Simulation summary

RPBE on rescaled PBEsol geometries run on RuAl [Pm-3m], [1-10]-oriented step edge on the (110) face, not reconstructed, height of one monolayer (remark: not checked against measurements; not converged with the slab's thickness or the k-mesh; not resolved from the numerical error) finished: step-step repulsion strength A (energy per length A/w² at step spacing w) = 297 meV Å
RPBE on rescaled PBEsol geometries run on Ta [Im-3m], [1-10]-oriented step edge on the (110) face, not reconstructed, height of one monolayer (remark: not checked against measurements; not resolved from the numerical error) finished: step-step repulsion strength A (energy per length A/w² at step spacing w) = 58 meV Å
LDA on rescaled PBEsol geometries run on Cu [Fm-3m], step along [010] on the (100) surface, unreconstructed, one layer high (remark: not checked against measurements; not resolved from the numerical error) finished: step-step repulsion strength A (energy per length A/w² at step spacing w) = 121 meV Å